First-principles data

ZnBeO2 (Pna2_1), gap: HSE06, wavelength: 589, thickness: 500 by r2SCAN with independent particles and HSE06's gap, at long wavelengths → static refractive index in the independent-particle approximation 1.81, long-wavelength birefringence in the independent-particle approximation 0.024